Calculated properties

| crystal | symmetry | theory | result |
|---|---|---|---|
| Ti3AlO | Cmcm | DFT-r2SCAN | density ρ 4.53 g/cm3; formation energy with respect to competing phases 2 meV per atom; atomisation energy per atom 5.47 eV per atom; total density of states (TDOS) at EF 0.57 per eV per atom |
| palladium indium arsenide Pd5InAs | P4/mmm, No. 123 | DFT-r2SCAN | net magnetic moment μ 0.00 μB/atom |
| La2Pd4Cu3 | Cmce | phonons alone in r²SCAN, at 300 K | electron λ_mfp (300 K, r2SCAN, any SOC correction applied) 6.4 nm; phonon contribution to the electrical resistivity at 300 K 38.89 μΩ-cm |
| In2F3 | P21/c | DFT-r2SCAN | average volume per atom 19.2 Å^3/atom |